* dissociative electron capture by gaseous Re(O)H to give ReH⁻ and atomic oxygen: B2GP-PLYP-D3(BJ)//ωB97X-D3(BJ) (remark: not checked against measurements; includes a large, rough spin-orbit shift; a ground state's spin is unsure) 0 K thermochemical threshold energy 5.89 eV
* gas-phase ion-pair formation e⁻ + GeH2(NHMe2) → GeH(NHMe2)⁺ + H⁻ + e⁻: r2SCAN-D4//ωB97X-D3(BJ) (remark: not checked against measurements) 0 K thermochemical threshold energy 8.50 eV
* gas-phase ion-pair formation e⁻ + Ru(CO)3(CNMe) → Ru(CO)2(CNMe)⁻ + CO⁺ + e⁻, CNMe: methyl isocyanide: r2SCAN-D4//ωB97X-D3(BJ) (remark: not checked against measurements) 0 K thermochemical threshold energy 14.32 eV
* electron-induced loss of a singly charged oxygen cation from gas-phase PbOCl₂ leaving neutral PbCl₂ and 2 free electrons: B2GP-PLYP-D3(BJ)//ωB97X-D3(BJ) (remark: not checked against measurements) 0 K thermochemical threshold energy 14.49 eV
* gas-phase dissociative electron attachment e⁻ + W(vinyl)Cl5 → WCl5⁻ + C2H3: B2GP-PLYP-D3(BJ)//ωB97X-D3(BJ) (remark: not checked against measurements) 0 K thermochemical threshold energy -1.65 eV
* gas-phase dissociative ionization e⁻ + VO(OMe) → V(OMe)⁺ + O + 2 e⁻: ωB97M-V//ωB97X-D3(BJ) (remark: not checked against measurements) 0 K thermochemical threshold energy 12.77 eV
* gas-phase dissociative ionization e⁻ + SiMeEt → SiMe⁺ + C2H5 + 2 e⁻: r2SCAN-D4//ωB97X-D3(BJ) (remark: not checked against measurements) 0 K thermochemical threshold energy 9.88 eV
* dissociative electron capture by gaseous GeCl₃(OCH₂CF₃) to form the GeCl₃⁻ anion and neutral OCH₂CF₃: r2SCAN-D4//ωB97X-D3(BJ) (remark: not checked against measurements) 0 K thermochemical threshold energy -0.35 eV
* the gas-phase ion-pair formation e⁻ + Rh(hfac)(CO)2 → Rh(hfac)(CO)⁻ + CO⁺ + e⁻, hfac: hexafluoroacetylacetonato: B2GP-PLYP-D3(BJ)//ωB97X-D3(BJ) (remark: not checked against measurements) 0 K thermochemical threshold energy 13.86 eV
* gas-phase dissociative electron attachment e⁻ + InMeCl → InMe⁻ + Cl: B2GP-PLYP-D3(BJ)//ωB97X-D3(BJ) (remark: not checked against measurements) 0 K thermochemical threshold energy 2.60 eV
* gas-phase electron–BFI₂ collision process yielding the BI₂⁺ fragment ion, a neutral F atom and 2 free electrons: B2GP-PLYP-D3(BJ)//ωB97X-D3(BJ) (remark: not checked against measurements) 0 K thermochemical threshold energy 13.55 eV
* gas-phase dissociative electron attachment e⁻ + MeCp → C5H4 (SMILES [C]1C=CC=C1) + CH3⁻, parent molecule: methylcyclopentadienyl radical: PBE0-D3(BJ)//ωB97X-D3(BJ) (remark: not checked against measurements) 0 K thermochemical threshold energy 4.53 eV
* gas-phase ion-pair formation e⁻ + Ga(NMe2) → Ga⁺ + NMe2⁻ + e⁻: B2GP-PLYP-D3(BJ)//ωB97X-D3(BJ) (remark: not checked against measurements) 0 K thermochemical threshold energy 8.68 eV
* gas-phase electron–IrHCl₂ collision process yielding the IrCl₂⁺ fragment ion, a neutral H atom and 2 free electrons: ωB97M-V//ωB97X-D3(BJ) (remark: not checked against measurements) 0 K thermochemical threshold energy 12.69 eV
* F⁻ production by DEA to gas-phase CF₃ with CF₂ as the neutral fragment: PBE0-D3(BJ)//ωB97X-D3(BJ) (remark: not checked against measurements) 0 K thermochemical threshold energy 0.64 eV
* dissociative (e,2e) ionization of gas-phase Ru(CO)₂(PH₃) to CO⁺ and neutral Ru(CO)(PH₃): CCSD(T)//ωB97X-D3(BJ) (remark: not checked against measurements; a ground state's spin is unsure) 0 K thermochemical threshold energy 16.05 eV